Simulation summary

Q: What does ωB97M-V//ωB97X-D3(BJ) give for the gas-phase reaction PtBr2⁻ → PtBr⁻ + Br (remark: not checked against measurements)?
A: The E_diss at 0 K is 4.39 eV.

Task: estimate the rev-vdW-DF2 result for cubic Sc4C3 (space group I-43d).
Answer: cell volume per atom 13.2 Å3/atom